First-principles data

| Compound | Symmetry | Functional | Lowest optical phonon at the zone centre (negative if imaginary) [cm⁻¹] |
|---|---|---|---|
| Sn3Ge3Pb4 | R3m | r²SCAN | 17.31 |